Computed values

Q: What does PET-MAD (a learned potential, grain ang: 24, relaxed ang: 18) give for a Σ3(111) grain boundary in W, second form, with its tight atom taken out?
A: The segregation energy normalized by the number of defects is -3.70 eV and the excess volume per unit area is 0.325 Å.

Q: What does HSE06 (VASP, on a learned potential's structure, coarse mesh) give for a (10-11) grain boundary in Ru with C in hole 1 and C in hole 3?
A: The segregation energy normalized by the number of defects is -0.46 eV and the γ_GB is -0.51 J m⁻².

Task: estimate the r2SCAN (our DFT code, on a learned potential's structure, mesh ang: 45) result for a Σ7(123) grain boundary in Cu with S at interstitial site 3 and C substituted at the tight site in a 2-fold supercell.
Answer: segregation energy normalized by the number of defects -0.66 eV and γ_GB 0.51 J m⁻²

Q: What does r²SCAN give for a Σ9(221) Cu grain boundary with the atom at the expanded site removed?
A: The segregation energy normalized by the number of defects is -1.10 eV, the γ_GB is 0.927 J m⁻², the excess volume per unit area is 0.341 Å and the area-specific resistance is 0.196 fΩ m².

Task: estimate the r2SCAN (our DFT code, on a learned potential's structure, grain ang: 15, mesh ang: 24, relaxed ang: 11) result for W Σ3(112) GB (3× cell, F_i at site 1, Si_i at site 3, S_W at the compressed site).
Answer: segregation energy normalized by the number of defects -0.3 eV

Q: What does r2SCAN (our DFT code, on a learned potential's structure, mesh ang: 32) give for a (10-11) GB in ruthenium decorated with O in void 1, in a supercell 2 times the size of the base cell?
A: The segregation energy normalized by the number of defects is -0.73 eV.

Task: estimate the r²SCAN result for a Σ3(111) Mo GB with O inserted in cavity 1.
Answer: segregation energy normalized by the number of defects -2.49 eV, γ_GB -0.25 J m⁻², excess volume per unit area 0.465 Å and area-specific resistance 0.917 fΩ m²

Task: estimate the r2SCAN (VASP, on a learned potential's structure, cutoff ev: 450, mesh ang: 32) result for a Σ11(332) grain boundary in Ir with substitutional Cl at both the loose and tight sites.
Answer: segregation energy normalized by the number of defects -2.73 eV

Task: estimate the r2SCAN (our DFT code, on a learned potential's structure, mesh ang: 32) result for the Σ3(111) GB in Mo with interstitial C at site 3 in a 2× supercell.
Answer: segregation energy normalized by the number of defects -1.00 eV and γ_GB 1.62 J m⁻²

Task: estimate the PET-MAD (a learned potential) result for a Σ19(331) boundary in rhodium with sulfur occupying interstitial position 1.
Answer: segregation energy normalized by the number of defects -1.56 eV, γ_GB -0.38 J m⁻² and excess volume per unit area 0.740 Å

Q: What does LDA (Quantum ESPRESSO, on a learned potential's structure, mesh ang: 32) give for a Σ7(123) grain boundary in Mo with S in hole 1 and O for its tight atom, in a 2-fold cell?
A: The segregation energy normalized by the number of defects is -2.02 eV and the γ_GB is 0.3 J m⁻².

Q: What does r²SCAN give for Cu Σ3(111) with O_Cu at the tight GB site (7× cell)?
A: The segregation energy normalized by the number of defects is 0.23 eV, the γ_GB is 0.12 J m⁻², the excess volume per unit area is 0.241 Å and the area-specific resistance is 0.434 fΩ m².

Task: estimate the r2SCAN (our DFT code, on a learned potential's structure, mesh ang: 32) result for a (10-13) ruthenium grain boundary decorated with an interstitial C atom in void 1 and a substitutional S atom on the dilated lattice site.
Answer: segregation energy normalized by the number of defects -1.12 eV and γ_GB -0.79 J m⁻²

Q: What does r²SCAN give for a Σ13(320) grain boundary in Cu with substitutional S at the loose site?
A: The segregation energy normalized by the number of defects is -0.92 eV, the excess volume per unit area is 1.10 Å and the area-specific resistance is 0.735 fΩ m².

Task: estimate the r2SCAN (VASP, on a learned potential's structure, grain ang: 15, mesh ang: 45, relaxed ang: 9) result for a Σ11(113) grain boundary in Rh with H in hole 1.
Answer: segregation energy normalized by the number of defects -0.17 eV and γ_GB 0.29 J m⁻²

Task: estimate the r²SCAN result for a Σ9(221) grain boundary in Rh with F for its roomy atom.
Answer: segregation energy normalized by the number of defects -2.13 eV, γ_GB -0.4 J m⁻² and excess volume per unit area 0.757 Å

Q: What does r2SCAN (our DFT code, on a learned potential's structure, mesh ang: 24) give for W Σ3(111) with S_W at the tight GB site (2× cell)?
A: The segregation energy normalized by the number of defects is -2.44 eV.

Task: estimate the r2SCAN (our DFT code, on a learned potential's structure, coarse mesh) result for a Σ11(332) grain boundary in Rh, second form, with C in hole 1 and H in hole 2 and S for its roomy atom and C for its tight atom.
Answer: segregation energy normalized by the number of defects -0.35 eV and γ_GB 0.81 J m⁻²

Q: What does r2SCAN (our DFT code, on a learned potential's structure, mesh ang: 32) give for the second variant of the Σ17(410) grain boundary in copper with carbon replacing the host atom at the crowded site?
A: The segregation energy normalized by the number of defects is -1.08 eV and the γ_GB is 0.6 J m⁻².

Task: estimate the PET-MAD (a learned potential) result for a Σ3(112) grain boundary in Cu with S in hole 1 and O in hole 2 and O for its tight atom.
Answer: segregation energy normalized by the number of defects -0.56 eV and excess volume per unit area 2.08 Å

Q: What does HSE06 (our DFT code, on a learned potential's structure, mesh ang: 32) give for a Σ3(112) W GB with O inserted in cavity 1?
A: The segregation energy normalized by the number of defects is -1.69 eV.

Task: estimate the r²SCAN result for the Σ5(310) GB of Mo with N replacing Mo at the compressed site and C and O interstitials at sites 1 and 2 respectively.
Answer: segregation energy normalized by the number of defects -1.87 eV and excess volume per unit area 1.44 Å

Task: estimate the r2SCAN (our DFT code, on a learned potential's structure, mesh ang: 32) result for Mo Σ11(113) GB + 2 vacancies (open site and tight site).
Answer: segregation energy normalized by the number of defects -3.09 eV and γ_GB 2.055 J m⁻²

Q: What does r²SCAN give for a (10-11) GB in Ru with S substituting for Ru at the site of small Voronoi volume?
A: The segregation energy normalized by the number of defects is -1.32 eV, the γ_GB is -1.04 J m⁻², the excess volume per unit area is 0.892 Å and the area-specific resistance is 0.874 fΩ m².